First-principles data

We ran HSE on C on N's site next to Ge on Al's site in wurtzite AlN (P63mc) (charge +1, spin 1/2, about Cs symmetry, nucleus: Al with 3 N at 1.87 to 1.91 Å and 1 C at 1.97 Å, 1.97 Å from the atom with the most spin, mean of 2 alike) (remark: the isotropic part lacks core polarization) and found that its aluminum-27 A-tensor principal value closest to zero is -9.58 MHz, its intermediate-magnitude principal component of A(²⁷Al) is -20.3 MHz and its largest-magnitude principal value of the ²⁷Al hyperfine tensor is -21.3 MHz.